Simulation summary

- gas-phase protolysis Ti(N(CH3)2)4 + CH3OH → Ti(N(CH3)2)3(CH3O) + HN(CH3)2: transition-state theory with Eckart tunneling on ωB97M-V//ωB97X-D3(BJ) (remark: this method missed its lab check on rates; overstated, as the saddle lies below the reactants) log10 of the reaction probability per collision (100 °C, high-pressure limit) -5.7, log10 of the reaction probability per collision (200 °C, high-pressure limit) -5.7, log10 of the reaction probability per collision (300 °C, high-pressure limit) -5.7, log10 of the reaction probability per collision (400 °C, high-pressure limit) -5.6
- ZrO₂ in the polar orthorhombic Pca2_1 structure with La replacing 12.5% and Si replacing 6.25% of the cations, charge-balanced by vacancies on 3.12% of the O sites, zero external stress, one Zr₂₆La₄Si₂O₆₂ SQS supercell, one domain, index 1 for the long axis and 3 for the polar axis, pointing along P relative to fluorite: r2SCAN+rVV10 (remark: not checked against measurements; the polar phase is strongly distorted; functionals disagree widely) piezoelectric constant d33 -1.7 pm/V, piezoelectric constant d33,f of a clamped film (along c) -3.62 pm/V
- cubic rocksalt (B1) AlN with magnesium and vanadium substituting 16.7% and 8.33% of the cations, respectively, no applied stress, one SQS realization with cell contents Al₃₆Mg₈V₄N₄₈: r2SCAN+rVV10 effective coordination number of N 5.7, mean bond length of N 2.030 Å
- the gas-phase reaction SbH2(OSiMe3) → SbH + SiMe3(OH): ωB97M(2)//PBE0-D3(BJ) (remark: not checked against measurements; the products need a change of spin) activation enthalpy at 298 K (one step) 203.9 kJ/mol
- SrAu5 in P6/mmm: GGA-PBEsol (remark: not checked against measurements) product ρλ of resistivity and mean free path (constant mean free path, along a) 19.8 ×10⁻¹⁶ Ω m², product ρλ of resistivity and mean free path (constant mean free path, along c) 8.81 ×10⁻¹⁶ Ω m², product ρλ of resistivity and mean free path (constant mean free path, averaged over directions) 14.0 ×10⁻¹⁶ Ω m²
- NH₂/NH-terminated amorphous Si₃N₄ (4.3 NH₂/nm², 4.3 NH/nm²), reaction C2H3O2* + H2 → AcOH + H* at a full inhibitor layer of acetic acid (bound by AcOH + NH2* → C2H3O2* + NH3; 4.3 per nm²), in-plane cell area 1.16 nm²: r2SCAN+rVV10 (remark: this method missed its lab check on layers' densities and losses; its edge-sharing tetrahedra may be unusually reactive; one patch of a glass that a learned potential made; the slab has a lower form) activation barrier (from the adsorbed state) 1.99 eV, transition-state energy (relative to the separated reactants) 1.90 eV, reaction energy (from the separated reactants to the adsorbed products) 0.36 eV, reaction energy (from the separated reactants to the separated products) 1.10 eV, desorption energy of the gaseous product 0.75 eV
- Ru(EtCp)2 adsorbed on TiN(111), with a full layer of NH in the places of the next N, coverage 0.68 × 10¹⁴ cm⁻², molecular state: r2SCAN+rVV10 (remark: an idealized termination) net Bader charge on the adsorbate -0.02 e, work function change on adsorption 0.05 eV
- a free-standing (101) film of 7 cation layers cut from monoclinic (P21/c) Hf0.5Zr0.5O2, Hf and Zr in alternate planes, bare: HSE06 on r2SCAN+rVV10 geometries (remark: this method missed its lab check; the k-mesh can miss a band edge) ionisation energy (from the bulk band edge, mean of both faces) 6.95 eV
- reaction C6H6* → cyclo[CCHCHCHCHCH]* + H* on Si-terminated hexagonal MoSi2(10-11): harmonic transition-state theory on r2SCAN+rVV10//rev-vdW-DF2 (remark: the same calculation in rev-vdW-DF2 missed its lab check on barriers) log10 of the forward rate constant in s⁻¹ (200 °C) 3.9, log10 of the forward rate constant in s⁻¹ (300 °C) 5.3, log10 of the forward rate constant in s⁻¹ (400 °C) 6.3, log10 of the backward rate constant in s⁻¹ (300 °C, per site at unit coverages) 1.5, log10 of the reaction probability per collision from the gas (300 °C) -5.6
- Co(CO) adsorbed on Si-terminated CoSi2(111): RPBE//rev-vdW-DF2 (remark: the same calculation in rev-vdW-DF2 missed its lab check) formation energy (against Co(s), CH4(g), H2O(g) and H2(g)) 0.65 eV
- Ti₂TlC (titanium thallium carbide) in P6₃/mmc, No. 194, r2SCAN-relaxed structure: HSE06 + Boltzmann transport with a constant mean free path (remark: not checked against measurements) transverse orbital magnetoresistance Δρ/ρ (averaged over three axes, with field times mean free path at 100 T nm) 1.0 %, transverse orbital magnetoresistance Δρ/ρ (averaged over three axes, with field times mean free path at 1000 T nm) 39 %, longitudinal orbital magnetoresistance Δρ/ρ (averaged over three axes, with field times mean free path at 100 T nm) 0.16 %, longitudinal orbital magnetoresistance Δρ/ρ (averaged over three axes, with field times mean free path at 1000 T nm) 3.6 %
- the aqueous reaction C2H10O3Si3 (SMILES C[Si]1(C)O[SiH2]O[SiH2]O1) + H2O → Si(OH)(CH3)2(OSiH2OSiH2OH), undissociated molecules at 1 mol/L in pure water, no explicit solvent: r2SCAN-D4/SMD//B3LYP-D4 (remark: checked against only a few measurements) Gibbs energy of reaction at 25 °C 8.2 kJ/mol
- otherwise clean InP(001) with the (2×4) mixed-dimer reconstruction, reaction CH3* + H* → CH4(g) (recombinative desorption) at the two atoms of one dimer (In-CH3 and P-H), in-plane supercell area 2.77 nm²: rev-vdW-DF2//r2SCAN+rVV10 (remark: r2SCAN+rVV10 missed its lab check on barriers) activation barrier 1.51 eV, reverse barrier (from the adsorbed products) 1.80 eV
- S substituting for Co at the coincidence interface of Si-terminated CoSi2(111) with two sheets of graphene, interfacial area of 1.10 nm² per solute, 3:7 surface-cell matching, rotated 10.9°, strains of 0.1% and 0.1% applied to the graphene: rev-vdW-DF2 (remark: not checked against measurements; an idealized interface, with no sites tried inside the graphene; the solute relaxes over 1 Å off that site) segregation energy from a substitutional site in bulk CoSi2 (negative if bound) (most stable site) -1.70 eV
- Rh in Fm-3m, No. 225, vacancy-assisted Cu migration, substitutional on the Rh site, paired with V_Rh: RPBE on r2SCAN geometries (remark: not checked against measurements) migration barrier (in all three dimensions) 1.54 eV, top of the highest hop in which the guest moves (above the lowest guest-vacancy pair) 0.86 eV, solute-vacancy binding energy (positive if they attract) 0.04 eV
- an adlayer of atomic O on Al/Rh-terminated RhAl(110), 1.01 nm² cell: RPBE//rev-vdW-DF2 (remark: not checked against measurements; the surface itself rearranges) mean formation energy per adsorbate (8.9 per nm², against O2(g)) -2.53 eV, mean formation energy per adsorbate (9.9 per nm², against O2(g)) -2.49 eV, mean formation energy per adsorbate (11.9 per nm², against O2(g)) -2.31 eV
- Ga-substituted Si₃Ge (P-4m2, 4.17% of the Si sublattice, dopant concentration 1.5×10²¹ cm⁻³), ordered alloy, periodic array of neutral dopants, site beside 2 Si and 2 Ge, at the undoped r2SCAN lattice, site symmetry mm2, no spin-orbit coupling: LAK on r2SCAN geometries (remark: not checked against measurements; another form is close in energy, and other methods may prefer it) Fermi level below the valence band edge (undoped host with as many holes in jellium) 0.420 eV
- filled skutterudite Co₄SnSb₁₂, r2SCAN-relaxed structure: HSE product ρλ of resistivity and mean free path (constant mean free path) 27.2 ×10⁻¹⁶ Ω m²
- F-doped amorphous In-Ga-O (one F_O, In:Ga = 1:1), q = +1, μ3-fluoride, Ga–F = 1.94 Å, In–F = 2.14 and 2.44 Å: r²SCAN (remark: a learned potential made the glass) highest harmonic wavenumber of the defect's atoms, with the host held 445 cm-1, Bader charge of that F -0.79 e
- D019 MoRh₃ in P6₃/mmc, No. 194: GGA-PBEsol (remark: not checked against measurements) electron-phonon coupling constant λ 0.414, transport electron-phonon coupling constant λ_tr (along a) 0.391, transport electron-phonon coupling constant λ_tr (along c) 0.406, logarithmic average phonon energy ω_log 22.1 meV
- SnS-structured SnS in the monolayer limit, biaxial strain of -4%, optimized from a polar starting geometry: HSE06 on r2SCAN+rVV10 geometries (remark: not checked against measurements) theoretical band gap 1.87 eV
- Si₀.₇₅Ge₀.₂₅(001)/SiO₂ interface with Si₀.₇₅Ge₀.₂₅ pseudomorphically strained to Si, Si dangling bond (backed by two Si and one Ge, a model of the Pb1 centre) near the interface, z = 1.0 Å into Si₀.₇₅Ge₀.₂₅, with z = 0 at interface 1: r²SCAN (remark: one site in one model; the same calculation in HSE06 failed its lab check on Si and SiC) effective correlation energy U (charge 0) 0.91 eV
- reaction NH₂OH + Hf(OH)₃(OHf(OH)₃) → Hf(OH)₃(ONH₂) + Hf(OH)₄ in aqueous solution, 1 molar in pure water, molecules treated as undissociated, explicit solvent omitted: LC-ωPBE-D3(BJ)/SMD//B3LYP-D4 (remark: checked against only a few measurements) Gibbs energy of reaction at 25 °C -12.5 kJ/mol
- the reaction NH* + O* → OH* + N* on Co(0001): r2SCAN+rVV10//rev-vdW-DF2 (remark: not checked against measurements) reaction energy (each species adsorbed separately) 0.50 eV
- gas-phase electron-impact dissociative ionization RuCl₂(CO) + e⁻ → Cl⁺ + RuCl(CO) + 2e⁻: r2SCAN-D4//ωB97X-D3(BJ) (remark: not checked against measurements; a ground state's spin is unsure) thermochemical threshold energy at 0 K 16.68 eV
- amorphous In-Zn-O with In:Zn = 1:5, O atom (bonded to 1 In and 3 Zn; 3.27 Å from the defect) at an O vacancy (charge +2; the missing O was bonded to 4 Zn; nearest metals Zn at 2.1 Å, Zn at 2.5 Å, Zn at 2.6 Å, Zn at 2.7 Å and Zn at 3.7 Å): HSE06 on r2SCAN geometries (remark: such values missed their lab check; a learned potential made the glass; includes a lasting rearrangement of the glass) quadrupole coupling C_Q of ¹⁷O 3.48 MHz
- adsorbate-free rutile-type TiO₂(110), etch step Cl2(g) → Cl (on 1 O) + Cl (on 1 Ti) (Cl2 breaking its Cl-Cl bond), 1.15 nm² slab cell: transition-state theory on r2SCAN+rVV10 (remark: not checked against measurements; sensitive to the slab's thickness) log10 of the rate of crossing the barrier in s⁻¹ (from the gas at 1 Torr, per free site, 25 °C) 0.5, log10 of the rate of crossing the barrier in s⁻¹ (from the gas at 1 Torr, per free site, 250 °C) 1.0, log10 of the rate of crossing the barrier in s⁻¹ (from the gas at 1 Torr, per free site, 600 °C) 1.5, log10 of the rate constant of crossing the barrier in s⁻¹ (from the adsorbed state, 25 °C) 1.4, log10 of the rate constant of crossing the barrier in s⁻¹ (from the adsorbed state, 250 °C) 5.8, log10 of the rate constant of crossing the barrier in s⁻¹ (from the adsorbed state, 600 °C) 8.1
- glassy InGaZnO₄, Ga atom (with a share of the trapped electrons; neighbours O at 1.83, 1.86 and 1.87 Å; nearest metal In at 2.75 Å; 1.43 Å from the defect) at an O vacancy holding one H (charge -1; as H on metal; the missing O was bonded to 1 In, 1 Ga and 1 Zn; nearest metals Ga at 1.4 Å, In at 1.7 Å, Zn at 2.2 Å, Zn at 3.3 Å and In at 3.5 Å): r2SCAN ΔSCF (remark: not checked against measurements; a learned potential made the glass; metals trap two of the electrons, and in HSE06 such forms are almost never as stable as charge +1; without the cell's charged background, about 0.2 eV higher per unit of positive charge) core-level Ga 2p binding-energy shift (relative to its element's mean in the defect-free film) -0.51 eV
- In-Ga-Zn oxide (amorphous, 2:3:1 metal atomic ratio), O atom (bonded to 2 In and 1 Ga; 3.19 Å from the defect) at an O vacancy holding one H (charge -1; as H on metal; the missing O was bonded to 2 In, 1 Ga and 1 Zn; nearest metals In at 1.5 Å, In at 1.8 Å, In at 2.6 Å, In at 2.8 Å and Ga at 3.4 Å): LAK on r2SCAN geometries (remark: such values missed their lab check; a learned potential made the glass; metals trap two of the electrons, and in HSE06 such forms are almost never as stable as charge +1) quadrupole coupling C_Q of ¹⁷O 5.51 MHz
- wurtzite AlN with 16.7% La on the cation sublattice, the La atoms occupying only every other basal plane, stress-free Al₄₀La₈N₄₈ supercell, lowest-barrier unconstrained polarization reversal pathway found in 48 f.u.: r2SCAN+rVV10 (remark: not checked against measurements) switching barrier 59.1 meV per formula unit
- gaseous HfMe(NMe2)2⁺, singlet, cation of: bis(dimethylamido)(methyl)hafnium: ωB97X-D3(BJ) Hirshfeld charge on the Hf atom 1.01 e, Hirshfeld charge on the methyl ligand -0.11 e, Hirshfeld charge on each dimethylamido ligand 0.05 e
- In-Ga-Zn oxide (amorphous, 5:1:6 metal atomic ratio), Zn atom (bonded to 4 O; 3.13 Å from the defect) at an O vacancy (charge +2; the missing O was bonded to 3 In and 1 Zn; nearest metals In at 2.4 Å, In at 2.5 Å, Zn at 2.7 Å, In at 2.9 Å and Zn at 3.1 Å): HSE06 on r2SCAN geometries (remark: such values missed their lab check; a learned potential made the glass) quadrupole coupling C_Q of ⁶⁷Zn 16.4 MHz